DFT results

With r2SCAN, we obtain for substitutional Zn on the Zr site (Zn_Zr) in monoclinic zirconium(IV) oxide a distance from the Zn atom to its nearest neighbour, O (charge 0) of 1.99 Å and a displacement of the Zn atom from the lattice site (charge 0) of 0.30 Å. With RPBE//rev-vdW-DF2, we obtain for loss of H from the side group of cyclo[C(C(CH)(CH2))CH(O)CHC(C)CHCH]* to the surface, giving cyclo[C(C(C)(CH2))CH(O)CHC(C)CHCH]* + H*, on Ru(0001) an activation barrier from the adsorbed reactant of 0.53 eV. Calculations on gaseous Al(Me-amd)⁺ (doublet, cation of: (N,N'-dimethylacetamidinato)aluminium) with ωB97X-D3(BJ) yield a shortest Al-N distance (center to ligand) of 1.857 Å, a longest Al-N distance (center to ligand) of 1.862 Å and a N-Al-N angle of 73 degrees. Calculations on an In atom (with a share of the trapped electrons; neighbours O at 2.04, 2.10, 2.29 and 2.37 Å; nearest metal Ga at 2.59 Å; 1.54 Å from the defect) at an O vacancy (charge 0; the missing O was bonded to 3 In and 1 Ga; nearest metals In at 1.5 Å, Ga at 1.8 Å, In at 2.6 Å, In at 2.7 Å and Ga at 3.2 Å) in amorphous InGaZnO4 of low density (5.53 g/cm³) with HSE06 on r2SCAN geometries (remark: such values missed their lab check, which had only other elements; a learned potential made the glass; includes a lasting rearrangement of the glass) yield a quadrupole coupling C_Q of ¹¹⁵In of 232 MHz and a field-gradient asymmetry η of 0.79.